Simulation summary

| Crystal | Space group | System | Theory | Remark | Result |
|---|---|---|---|---|---|
| ordered Mg<sub>0.75</sub>Cd<sub>0.25</sub>Te | P-43m, no. 215 | Ti substituting for Cd, alloy with ordered site occupancies | r2SCAN+rVV10 | - | titanium Bader net charge at a total defect charge of +2 1.57 e; titanium Bader net charge at a total defect charge of +1 1.48 e; titanium Bader net charge at a total defect charge of 0 1.25 e |
| fluorinated anatase TiO<sub>2</sub>(101) carrying 10.3 F/nm² | - | top Ti atom (originally bonded to 4 O and 2 F) carrying 2 Me2amd (the surface has 2 F fewer; Me2amd = N,N'-dimethylacetamidinate), 1.16 nm² supercell | r2SCAN+rVV10 | a state may be metastable | Bader net atomic charge (NAC) of Ti 2.30 e; total Bader charge of the ligands -0.55 e; outward displacement of the Ti atom 0.75 Å; bond length from the Ti atom to its nearest bonded surface atom 1.96 Å; number of bonds still linking the Ti atom to the surface 4 |